| crystal | symmetry | system | functional | remark | result |
|---|---|---|---|---|---|
| rutile SnO2 | P42/mnm | Be on Sn's site, charge -2, Be relaxed off the site | r2SCAN meta-GGA | - | Be displacement from the ideal lattice site 0.79 Å |
| low-density amorphous InGaZnO4 (5.24 g/cm³) | - | In atom (neighbours O at 2.05, 2.10, 2.21, 2.24, 2.25 and 2.50 Å; nearest metal Ga at 3.08 Å; 5.94 Å from the defect) at an O vacancy with one H 2.5 Å away (charge 0; as H on metal; the missing O was bonded to 1 In, 1 Ga and 1 Zn; the metals nearest to the vacant site are In at 2.0 Å, Zn at 2.2 Å, In at 2.6 Å, Ga at 3.1 Å and Zn at 3.1 Å) | r2SCAN meta-GGA | not checked against measurements; a learned potential made the glass; this method's Ga and In couplings were 30 to 70% too small in two measured radicals; the isotropic part lacks core polarization; this form is never the stable one in HSE06 | ¹¹⁵In isotropic hyperfine coupling constant 35.6 MHz; weakest principal hyperfine coupling to the indium-115 nucleus 34.8 MHz; ¹¹⁵In A-tensor principal value (middle by absolute value) 35.0 MHz; ¹¹⁵In hyperfine coupling tensor principal component (largest in magnitude) 36.8 MHz |
| substrate-free HfO2 film 6 cation layers thick, cut parallel to the (101) plane of the tetragonal P42/nmc crystal | - | 1 Ba on Hf sites and 1 O vacancy per 45 Å² cell, dopants in the innermost layers, clean surfaces, indices of the 3.6 × 3.6 × 5.2 Å bulk cell | LDA on r2SCAN+rVV10 geometries | not checked against measurements; includes the doped film's leaving its phase | absolute difference in vacuum-level step between the doped and undoped films 0.44 eV |
| wurtzite CdS | - | Pt dopant on a Cd site (PtCd), atoms exchanged with reservoirs of the pure elements | r2SCAN+rVV10 with HSE06 band edges | not checked against measurements | defect formation energy E^f for a mid-gap Fermi level 3.02 eV; energetically most favorable charge state, Fermi level halfway between VBM and CBM 0.00 e |
| F-43m BP containing 6.7×10²⁰ cm⁻³ of Si_P defects (1.56% of P sites) | - | periodic dopants in charge state q = 0, undoped lattice parameters from r2SCAN, w/o SOC | HSE06 on r2SCAN geometries | this method missed its lab check | theoretical bandgap shift of the undoped host with the same number of holes and a uniform compensating background -0.015 eV; hole optical effective mass (undoped host, same hole concentration, jellium background) 0.394 mₑ; ħω_p (unscreened, undoped host with jellium background, equal hole density) 1.53 eV |
| β-Si3N4(10-10) surface with 4.5 NH2 and 4.5 NH groups per nm² | - | S atom (in SH; bonded to H, and to Si of the surface; donating an H bond to N) of the adsorbed product of the step NH2* + H2S → SH* + NH3, adsorption density 0.76 nm⁻² | r2SCAN on r2SCAN+rVV10 geometries | the product may have lower forms | ground-state Bader charge of S -0.94 e; Bader charge on core-ionised S, counting the hole's positive charge -0.54 e; extra electrons in the adsorbate's Bader volumes with the core hole relative to the ground state (overestimate of charge transfer) 0.34 |
| Ru(acac)3 adsorbed on Ru(10-15) precovered with 5.9 O per nm² | - | 1.69 nm² cell, acac: acetylacetonate | RPBE//rev-vdW-DF2 | the same calculation in rev-vdW-DF2 missed its lab check on clean surfaces; the layer rearranges into a higher form than its reference, and a lower one may exist; the search may have missed a lower arrangement of the layer | adsorption energy E_ads (negative = bound) 1.56 eV; coverage-induced change in adsorption energy from the clean surface (positive if weaker) 3.00 eV |
| C_i near the a-Al2O3/a-InGaZn4O7 interface | - | d = 1.8 Å into a-InGaZn4O7 (interface 1), coordination 3 O for charge +4 and 1 O + 2 Zn for charge 0 | HSE06 hybrid DFT | one site in one model | integrated spin density in charge state 0 0.00 μB; nearest-neighbor distance of the C atom, to O, charge state 0 1.279 Å; intrinsic atomic orbital charge, C atom, q = 0 -0.60 e |
| interstitial H near the interface of amorphous SiO2 on monolayer MoS2 | - | 0.4 Å into the monolayer MoS2 from interface 1, bonded to 1 O at charge +1, bonded to 1 H at charge -1 | HSE06+D3(BJ) | one site in one model | integrated spin density in charge state 0 1 μB; nearest-neighbor distance of the H atom, to S, charge state 0 1.377 Å; intrinsic atomic orbital charge, H atom, q = 0 0.10 e; maximum Hirshfeld spin moment on a single atom (Mo), charge state 0 0.68 μB |
| amorphous oxide of In and Zn in the atomic ratio 1:2 | - | O atom (of a hydroxyl; neighbours Zn at 1.96 Å (which has 4 O), Zn at 2.18 Å (5 O), In at 2.28 Å (6 O); H at 1.000 Å; 1.0 Å from the defect) at interstitial H (charge -1; as a hydroxyl; nearest metals Zn at 2.5 Å, Zn at 2.7 Å, In at 2.8 Å, Zn at 2.8 Å and In at 3.1 Å) | HSE06 on r2SCAN geometries | such values missed their lab check; a learned potential made the glass; it may ionize in a larger cell; metals trap two of the electrons, and in HSE06 such forms are almost never as stable as charge +1; includes a lasting rearrangement of the glass | ¹⁷O C_Q -4.11 MHz; electric field gradient asymmetry parameter 0.60 |
| amorphous oxide of Ga and Zn in the atomic ratio 1:5 | - | O atom (bonded to 1 Ga and 2 Zn at 1.81 to 2.00 Å), quenched, defect-free, sample ID 5 | r2SCAN meta-GGA | such values missed their lab check; a learned potential made the glass; the sign means little, as η is near 1 | ¹⁷O C_Q -3.88 MHz; electric field gradient asymmetry parameter 0.98 |
| TiB2 | P6/mmm, no. 191 | Ga solute, chemical-potential range limited by precipitation of the pure elements or by vacancies forming spontaneously, without other compounds as competing phases | RPBE on r2SCAN geometries | not checked against measurements; may not be converged with the cell's size; this route is in doubt | Ti-rich equilibrium activation enthalpy of interstitial diffusion, with its most stable site as the zero of energy 9.33 eV; B-rich equilibrium activation enthalpy of interstitial diffusion, with its most stable site as the zero of energy 9.75 eV |
| bond scission step Co(CH2CHCH2)(CO)3* → Co(CH2CHCH)(CO)3* + H* on the Co/Si-terminated (100) facet of CoSi at an initial coverage of 5.1 I* per nm² | - | slab area 1.56 × 10⁻¹⁴ cm² per cell | RPBE//rev-vdW-DF2 | - | transition-state level on the energy profile, with the gas-phase reactant as zero 4.08 eV |
| amorphous oxide of In and Ga in the atomic ratio 1:2 | - | O atom (bonded to 1 In and 2 Ga at 1.85 to 2.09 Å), quenched, defect-free, sample ID 7 | r2SCAN meta-GGA | such values missed their lab check; a learned potential made the glass | ¹⁷O C_Q 6.14 MHz; electric field gradient asymmetry parameter 0.41 |
| alpha-BeO | - | interstitial Au atom (Au_i), optimal growth conditions for doping, Au at 0 eV on a chemical-potential scale where the pure element is 0 | r2SCAN with HSE06 band edges | a lower state may be missing; the guest may have taken a host atom's site; not checked against measurements | ΔE_f(q = -1) with the Fermi energy at the VBM 19.57 eV |
| SiCl2(ads) → SiCl(ads) + Cl(ads) on Mo3Si(110) (Si termination, N precoverage 14.8 nm⁻²) | - | slab area 1.35 × 10⁻¹⁴ cm² per cell | harmonic transition-state theory on rev-vdW-DF2 | this method missed its lab check on clean surfaces' barriers; the surface itself rearranges; the layer has a lower arrangement that the search missed; may include a further rebuilding of the surface | log10 of the forward rate constant in s⁻¹ at 200 °C 5.5; log10 of the forward rate constant in s⁻¹ at 300 °C 6.7; log10 of the forward rate constant in s⁻¹ at 400 °C 7.6 |